* MgPd(SO4)2 in P21/c: r2SCAN meta-GGA electronic permittivity 3.28, lowest optical vibration at Γ 67 cm⁻¹, highest vibration at Γ, with the longitudinal shift 1306 cm⁻¹, lowest polar vibration 195 cm⁻¹, static birefringence 0.63
* orthorhombic dirubidium tungstate in #63: r2SCAN meta-GGA electronic permittivity 2.44, lowest optical vibration at Γ -31 cm⁻¹, highest vibration at Γ, with the longitudinal shift 943 cm⁻¹
* trigonal rubidium hexafluorogermanate in #164: HSE06 hybrid DFT electronic permittivity 1.98, lowest optical vibration at Γ 55 cm⁻¹, highest vibration at Γ, with the longitudinal shift 633 cm⁻¹
* trigonal CsAsTeO6 in #149: r2SCAN meta-GGA electronic permittivity 2.94, lowest optical vibration at Γ 54 cm⁻¹, highest vibration at Γ, with the longitudinal shift 744 cm⁻¹